Pt2Pd10AsP (space group I4/mmm) by PET-MAD-S 1.6 (machine-learned potential) -> bulk modulus B0 172 GPa
monoclinic CdPbAsSb (space group #8) by DFT-r2SCAN -> bulk modulus B0 41 GPa
orthorhombic Hf2TiPt2NiAl3 (space group #38) by PET-OMat-S (machine-learned potential) -> bulk modulus B0 150 GPa
hexagonal ScZrCu4Ga2 (space group #187) by DFT-PBEsol -> bulk modulus B0 128 GPa
CsMgTlTe2 (space group C2/m) by DFT-PBEsol -> bulk modulus B0 14 GPa
Hf5TiSi6 (space group C2) by DFT-r2SCAN -> bulk modulus B0 159 GPa
Mg2CdZnSe4 (space group I-42m) by DFT-PBEsol -> bulk modulus B0 52 GPa
monoclinic ordered ScInTe0.75Se1.25 (space group #8) by MACE-MPA-0 (machine-learned potential) -> bulk modulus B0 29 GPa
cubic Ti6CSb2 (space group #225) by PET-OMat-S (machine-learned potential) -> bulk modulus B0 128 GPa
monoclinic MgLu3Rh3ZnCu (space group #6) by PET-OMAD-S (machine-learned potential) -> bulk modulus B0 107 GPa
tetragonal ordered Cs0.25K0.25Na0.5MgBi (space group #107) by PET-MAD-S 1.6+D3(BJ) (machine-learned potential) -> bulk modulus B0 16 GPa
trigonal AlGeTe3 (space group #162) by rVV10 -> bulk modulus B0 29 GPa
L12 Fe3Ni (space group Pm-3m) by EAM (force field) -> bulk modulus B0 207 GPa
La4Zn2O (space group I4/mmm) by DFT-PBEsol -> bulk modulus B0 60 GPa
WZ gallium(III) arsenide by DFT-r2SCAN -> bulk modulus B0 72 GPa; vs experiment: GaAs (zincblende, F-43m): bulk modulus 74.8 GPa
V3C (space group Pnma) by SevenNet-0 (machine-learned potential) -> bulk modulus B0 237 GPa
orthorhombic ordered PbSe0.25Te0.5S0.25 (space group #65) by DFT-PBEsol -> bulk modulus B0 50 GPa
trigonal Rb2MgFeH6 (space group #164) by PET-OMat-S (machine-learned potential) -> bulk modulus B0 21 GPa
Hf2Zr3NbN6 (space group P4mm) by PET-OMat-S (machine-learned potential) -> bulk modulus B0 254 GPa
orthorhombic Y2AgSe (space group #63) by PET-OMat-S (machine-learned potential) -> bulk modulus B0 70 GPa
cubic Hf2MoPd (space group #225) by PET-MAD-S 1.6 (machine-learned potential) -> bulk modulus B0 153 GPa
trigonal KCdBiCl6 (space group #149) by MACE-MPA-0 (machine-learned potential) -> bulk modulus B0 12 GPa
monoclinic iron(II) tantalate (space group #12) by DFT-PBEsol -> bulk modulus B0 121 GPa
Ti2AgAl3 (space group Cmmm) by EAM (force field) (remark: doubtful: it relaxed to a cell whose proportions differ from the given one's by over 8%) -> bulk modulus B0 70 GPa
monoclinic Ba4SrCaO6 (space group #12) by rigid-ion Morse (force field) -> bulk modulus B0 65 GPa
tetragonal ScTi4In5 (space group #123) by MACE-MPA-0 (machine-learned potential) -> bulk modulus B0 90 GPa
Mn2AlO6 (space group P-31m) by DFT-PBEsol -> bulk modulus B0 222 GPa
cubic CrFeSi (space group #216) by DFT-PBEsol -> bulk modulus B0 225 GPa
trigonal Zr6ON (space group #149) by MACE-MPA-0 (machine-learned potential) -> bulk modulus B0 131 GPa
Rb2KAs (space group P63/mmc) by DFT-PBEsol -> bulk modulus B0 13 GPa
Cs3KRb2S6 (space group Imm2) by MACE-MPA-0 (machine-learned potential) -> bulk modulus B0 15 GPa
monoclinic Ba3Zn2Ge4 (space group #12) by PET-OMat-S (machine-learned potential) -> bulk modulus B0 40 GPa